Simulation summary

| crystal | method | remark | result |
|---|---|---|---|
| Cu single atom on suspended monolayer h-BN with a single V_B defect | rev-vdW-DF2 on r2SCAN+rVV10 geometries | not checked against measurements; assumes that the spin changes freely; leaving the opening costs more | activation energy for penetration of the sheet from the site where it lands 0.51 eV |
| single Na atom on freestanding pristine monolayer 1H-MoSe₂ | rev-vdW-DF2 on r2SCAN+rVV10 geometries | not checked against measurements | activation energy for penetration of the sheet from the site where it lands 5.63 eV |
| individual K atom on a substrate-free, vacancy-free h-BN single layer | HSE06+rVV10 on r2SCAN+rVV10 geometries | not checked against measurements | activation energy for penetration of the sheet from the site where it lands 11.56 eV |
| single Re atom on freestanding pristine monolayer 1H-MoTe₂ | r2SCAN+rVV10 | not checked against measurements; a trap on the path costs more to leave | activation energy for penetration of the sheet from the site where it lands 0.02 eV |
| isolated Cu atom on substrate-free 1H-WS₂ single layer with a through-thickness S divacancy, one S atom missing from each face at the same lateral site | rev-vdW-DF2 on r2SCAN+rVV10 geometries | not checked against measurements | activation energy for penetration of the sheet from the site where it lands 3.53 eV |
| Hf adatom on freestanding 1H-MoS₂ (monolayer) with one Mo atom substituted by Nb | rev-vdW-DF2 on r2SCAN+rVV10 geometries | not checked against measurements; a trap on the path costs more to leave; assumes that the spin changes freely | activation energy for penetration of the sheet from the site where it lands 2.84 eV |
| one Cr atom on free-standing monolayer h-BN with a six-atom hole (one ring) whose 6 rim atoms each carry one H | r2SCAN+rVV10 | not checked against measurements | activation energy for penetration of the sheet from the site where it lands 1.05 eV |
| Bi adatom on free-standing single-layer hexagonal BN with a four-atom vacancy (one N plus its three nearest neighbours) and 6 O-substituted rim atoms | RPBE on r2SCAN+rVV10 geometries | not checked against measurements; assumes that the spin changes freely | activation energy for penetration of the sheet from the site where it lands 3.00 eV |
| one Rh atom on free-standing monolayer 1H-MoS2 with two S vacancies, one in each face and as close as they can be, at 4% biaxial tension | rev-vdW-DF2 on r2SCAN+rVV10 geometries | not checked against measurements; may not be converged; leaving the opening costs more | activation energy for penetration of the sheet from the site where it lands 0.44 eV; through-plane migration barrier across the sheet from the deepest site 0.41 eV |
| one Sr atom on defect-free freestanding single-layer 1T-ZrS₂ | RPBE on r2SCAN+rVV10 geometries | not checked against measurements; may not be converged; assumes that the spin changes freely | activation energy for penetration of the sheet from the site where it lands 4.83 eV |
| Pb adatom on free-standing 1H-MoS₂ monolayer with a Mo monovacancy | RPBE on r2SCAN+rVV10 geometries | not checked against measurements; assumes that the spin changes freely; leaving the opening costs more | activation energy for penetration of the sheet from the site where it lands 1.43 eV |
| Ga single atom on defective free-standing graphene with one C vacancy | RPBE on r2SCAN+rVV10 geometries | not checked against measurements; leaving the opening costs more | activation energy for penetration of the sheet from the site where it lands 1.92 eV |
| single-atom Y on a suspended graphene sheet with a 4O-substituted divacancy rim | rev-vdW-DF2 on r2SCAN+rVV10 geometries | not checked against measurements; a trap on the path costs more to leave; leaving the opening costs more | activation energy for penetration of the sheet from the site where it lands 1.03 eV |
| single Au atom on unsupported pristine single-layer graphene at 2% equibiaxial tensile strain | r2SCAN+rVV10 | not checked against measurements | activation energy for penetration of the sheet from the site where it lands 10.31 eV |
| single Y atom on freestanding 1T-SnS₂ monolayer with one S vacancy in the top S layer | r2SCAN+rVV10 | not checked against measurements; a trap on the path costs more to leave; from below, a trap on the path costs more to leave | ΔE‡ for downward passage through the sheet, relative to the landing site on the upper face 0.71 eV; crossing barrier from the lower face to the upper face, with the landed adatom as initial state 1.56 eV |
| one Y atom on a free-standing h-BN monolayer with a four-atom vacancy (one B atom plus its three nearest neighbors removed) | HSE06+rVV10 on r2SCAN+rVV10 geometries | not checked against measurements; leaving the opening costs more | activation energy for penetration of the sheet from the site where it lands 0.03 eV |
| single Zn atom on freestanding 1T-TiS₂ monolayer with two S vacancies at nearest sites on opposite faces | r2SCAN+rVV10 | not checked against measurements; the empty opening is metastable | activation energy for penetration of the sheet from the site where it lands 0.95 eV |
| one Al atom on suspended single-layer 1H-MoS₂ with a vacancy cluster of one Mo plus three nearest-neighbour S atoms, cut from the top face | rev-vdW-DF2 on r2SCAN+rVV10 geometries | not checked against measurements; the top is a crossing of two electronic states; leaving the opening costs more; this method shows no barrier at that structure | crossing barrier from the lower face to the upper face, with the landed adatom as initial state -0.04 eV |
| isolated Ni atom on suspended pristine graphene | r2SCAN+rVV10 | not checked against measurements | activation energy for penetration of the sheet from the site where it lands 8.36 eV |
| single K atom on freestanding pristine monolayer 1H-TaS₂ | r2SCAN+rVV10 on rev-vdW-DF2 geometries | not checked against measurements; noisy, as this method makes the sheet falsely magnetic | activation energy for penetration of the sheet from the site where it lands 8.51 eV |
| single Bi atom on freestanding 1T-SnS₂ monolayer with two S vacancies at nearest sites on opposite faces | r2SCAN+rVV10 | not checked against measurements | activation energy for penetration of the sheet from the site where it lands 1.92 eV; through-plane migration barrier across the sheet from the deepest site 2.07 eV |
| Fe (single atom) / free-standing pristine 1L InSe | rev-vdW-DF2 on r2SCAN+rVV10 geometries | not checked against measurements; may not be converged; a trap on the path costs more to leave; assumes that the spin changes freely | activation energy for penetration of the sheet from the site where it lands 0.32 eV |
| isolated Hf atom on substrate-free 1H-WS₂ single layer with a through-thickness S divacancy, one S atom missing from each face at the same lateral site | RPBE on r2SCAN+rVV10 geometries | not checked against measurements | activation energy for penetration of the sheet from the site where it lands 5.50 eV |
| Cr (single atom) / free-standing pristine 1L GaSe | HSE06+rVV10 on r2SCAN+rVV10 geometries | not checked against measurements; a trap on the path costs more to leave | activation energy for penetration of the sheet from the site where it lands 0.75 eV |